DFT results

Within PBE0-D3(BJ)//ωB97X-D3(BJ), the SiCl2(NCO) + Cl⁻ channel of DEA to gaseous SiCl3(NCO) (remark: not checked against measurements) is found to have a thermochemical threshold energy at 0 K of 1.11 eV.

the MoF5 + Cl⁻ channel of DEA to gaseous MoF5Cl was studied in r2SCAN-D4//ωB97X-D3(BJ) (remark: not checked against measurements), where its thermochemical threshold energy at 0 K equals -1.04 eV.

Within ωB97M-V//ωB97X-D3(BJ), the gas-phase ion-pair formation e⁻ + RhF(NH2) → RhF⁺ + NH2⁻ + e⁻ (remark: not checked against measurements; a ground state's spin is unsure) is found to have a thermochemical threshold energy at 0 K of 11.18 eV.

the gas-phase dissociative electron attachment e⁻ + SeMe(CF3) → Se(CF3)⁻ + CH3 was studied in CCSD(T)//ωB97X-D3(BJ) (remark: not checked against measurements), where its thermochemical threshold energy at 0 K equals -0.15 eV.

the process OF2(g) + e⁻ → OF(g) + F⁺(g) + 2e⁻ was studied in PBE0-D3(BJ)//ωB97X-D3(BJ) (remark: not checked against measurements), where its thermochemical threshold energy at 0 K equals 18.97 eV.

the gas-phase dissociative ionization e⁻ + SnH2(OMe)2 → SnH(OMe)2⁺ + H + 2 e⁻ was studied in r2SCAN-D4//ωB97X-D3(BJ) (remark: not checked against measurements), where its thermochemical threshold energy at 0 K equals 10.32 eV.

Within B2GP-PLYP-D3(BJ)//ωB97X-D3(BJ), the gas-phase ion-pair formation e⁻ + Cu(OMe)2 → Cu(OMe)⁻ + OCH3⁺ (rearranged) + e⁻ (remark: not checked against measurements; the double hybrid and the other functionals disagree) is found to have a thermochemical threshold energy at 0 K of 7.98 eV.

Within CCSD(T)//ωB97X-D3(BJ), the gas-phase dissociative ionization e⁻ + AsO2F → AsOF⁺ + O + 2 e⁻ (remark: not checked against measurements) is found to have a thermochemical threshold energy at 0 K of 14.19 eV.

Within r2SCAN-D4//ωB97X-D3(BJ), the gas-phase dissociative ionization e⁻ + CoH(chd) → Co(chd) + H⁺ + 2 e⁻ (chd: 1,3-cyclohexadiene) (remark: not checked against measurements; a ground state's spin is unsure) is found to have a thermochemical threshold energy at 0 K of 16.73 eV.

Within B2GP-PLYP-D3(BJ)//ωB97X-D3(BJ), the gas-phase dissociative electron attachment e⁻ + BMe(AsH3) → B(AsH3)⁻ (as loosely held pieces) + CH3 (remark: not checked against measurements; a ground state's spin is unsure) is found to have a thermochemical threshold energy at 0 K of 2.85 eV.

the H⁻ + CoHCl⁺ (rearranged) ion-pair channel of gas-phase CoH2Cl under electron impact was studied in CCSD(T)//ωB97X-D3(BJ) (remark: not checked against measurements; some of this molecule's thresholds have a large triples correction; a ground state's spin is unsure; a species has a lower, rearranged form), where its thermochemical threshold energy at 0 K equals 9.01 eV.

Within B2GP-PLYP-D3(BJ)//ωB97X-D3(BJ), the gas-phase dissociative ionization e⁻ + VMe2 → VMe⁺ + CH3 + 2 e⁻ (remark: not checked against measurements; a structure keeps a stray imaginary mode) is found to have a thermochemical threshold energy at 0 K of 9.05 eV.

Within ωB97M-V//ωB97X-D3(BJ), the gas-phase electron-impact dissociative ionization ZrF2(NH2) + e⁻ → NH2⁺ + ZrF2 + 2e⁻ (remark: not checked against measurements; a ground state's spin is unsure) is found to have a thermochemical threshold energy at 0 K of 15.73 eV.

Within r2SCAN-D4//ωB97X-D3(BJ), the gas-phase dissociative ionization e⁻ + SnCl3(NMe2) → SnCl3⁺ + NMe2 + 2 e⁻ (remark: not checked against measurements) is found to have a thermochemical threshold energy at 0 K of 10.95 eV.

the gas-phase ion-pair dissociation e⁻ + TaH2F2 → TaH2F⁺ + F⁻ + e⁻ was studied in B2GP-PLYP-D3(BJ)//ωB97X-D3(BJ) (remark: not checked against measurements), where its thermochemical threshold energy at 0 K equals 11.20 eV.

the gas-phase dissociative ionization e⁻ + SbMe2(iPr) → SbMe2 + iPr⁺ + 2 e⁻ was studied in ωB97M-V//ωB97X-D3(BJ) (remark: not checked against measurements), where its thermochemical threshold energy at 0 K equals 9.47 eV.

Within CCSD(T)//ωB97X-D3(BJ), the gas-phase dissociative electron attachment e⁻ + HfBr(NMe2) → Hf(NMe2) + Br⁻ (remark: not checked against measurements; the spin-orbit correction may lower a closed shell slightly too much) is found to have a thermochemical threshold energy at 0 K of 1.31 eV.

the gas-phase dissociative ionization e⁻ + NHtBu → NtBu + H⁺ + 2 e⁻ (parent molecule: tert-butylaminyl radical) was studied in ωB97M-V//ωB97X-D3(BJ) (remark: not checked against measurements), where its thermochemical threshold energy at 0 K equals 17.09 eV.

the gas-phase dissociative electron attachment e⁻ + InMe(OSiMe3) → In(OSiMe3)⁻ + CH3 was studied in B2GP-PLYP-D3(BJ)//ωB97X-D3(BJ) (remark: not checked against measurements), where its thermochemical threshold energy at 0 K equals 0.24 eV.

Within PBE0-D3(BJ)//ωB97X-D3(BJ), the gas-phase dissociative electron attachment e⁻ + Hacac → CH3C(CH)OH⁻ + CH3CO (parent molecule: acetylacetone (enol)) (remark: not checked against measurements) is found to have a thermochemical threshold energy at 0 K of 3.74 eV.

Within r2SCAN-D4//ωB97X-D3(BJ), the gas-phase dissociative electron attachment e⁻ + Rh(CO)(CNMe) → Rh(CO)⁻ + CNMe (CNMe: methyl isocyanide) (remark: not checked against measurements) is found to have a thermochemical threshold energy at 0 K of 0.57 eV.

the gas-phase dissociative ionization e⁻ + Ni(C2Me2)(CO)2 → Ni(C2Me2)(CO) + CO⁺ + 2 e⁻ (C2Me2: 2-butyne) was studied in B2GP-PLYP-D3(BJ)//ωB97X-D3(BJ) (remark: not checked against measurements), where its thermochemical threshold energy at 0 K equals 15.85 eV.

the gas-phase dissociative ionization e⁻ + Ta(NtBu)F3 → Ta(NtBu)F2 + F⁺ + 2 e⁻ was studied in PBE0-D3(BJ)//ωB97X-D3(BJ) (remark: not checked against measurements), where its thermochemical threshold energy at 0 K equals 23.80 eV.

the gas-phase electron-impact dissociative ionization AlH3(AsH3) + e⁻ → AsH3⁺ + AlH3 + 2e⁻ was studied in ωB97M-V//ωB97X-D3(BJ) (remark: not checked against measurements), where its thermochemical threshold energy at 0 K equals 10.13 eV.

Within CCSD(T)//ωB97X-D3(BJ), the gas-phase dissociative ionization e⁻ + SiH3(OAc) → SiH3 + OAc⁺ (rearranged) + 2 e⁻ (remark: not checked against measurements) is found to have a thermochemical threshold energy at 0 K of 12.56 eV.

Within ωB97M-V//ωB97X-D3(BJ), the gas-phase dissociative electron attachment e⁻ + SnCl4(NMe3) → SnCl3(NMe3)⁻ (as loosely held pieces) + Cl (remark: not checked against measurements) is found to have a thermochemical threshold energy at 0 K of 0.04 eV.

Within r2SCAN-D4//ωB97X-D3(BJ), the gas-phase ion-pair formation e⁻ + Si(OEt)4 → Si(OEt)3⁺ + OEt⁻ + e⁻ (remark: not checked against measurements) is found to have a thermochemical threshold energy at 0 K of 9.36 eV.

the gas-phase electron-impact dissociative ionization WO(OH) + e⁻ → OH⁺ + WO + 2e⁻ was studied in ωB97M-V//ωB97X-D3(BJ) (remark: not checked against measurements; a ground state's spin is unsure), where its thermochemical threshold energy at 0 K equals 17.75 eV.

the gas-phase dissociative ionization e⁻ + MgClBr → MgCl⁺ + Br + 2 e⁻ was studied in B2GP-PLYP-D3(BJ)//ωB97X-D3(BJ) (remark: not checked against measurements), where its thermochemical threshold energy at 0 K equals 11.81 eV.

the process PtOCl(g) + e⁻ → PtO(g) + Cl⁺(g) + 2e⁻ was studied in PBE0-D3(BJ)//ωB97X-D3(BJ) (remark: not checked against measurements; a ground state's spin is unsure), where its thermochemical threshold energy at 0 K equals 16.35 eV.

Within CCSD(T)//ωB97X-D3(BJ), dissociative electron attachment to gas-phase AsO2I yielding AsOI⁻ + O (remark: not checked against measurements) is found to have a thermochemical threshold energy at 0 K of 1.17 eV.

Within CCSD(T)//ωB97X-D3(BJ), the gas-phase ion-pair formation e⁻ + Zn(SMe)2 → Zn(SMe)⁺ + SMe⁻ + e⁻ (remark: not checked against measurements) is found to have a thermochemical threshold energy at 0 K of 9.34 eV.